the compound TaC (B1) with carbon richness equal to 0.8 was studied in VASP (PBEsol), where its {100} facet fraction equals 100 % and its work function variability equals 22 meV.
Ga3Sc (AuCu3 prototype, scandium richness 0.8) was studied in our DFT code (PBE, five facets), where its {100} facet fraction equals 14.0 %, its contribution of the dominant facets to the total surface area equals 86.0 %, its mean work function equals 4.07 eV and its average surface stress f equals 2.17 N/m.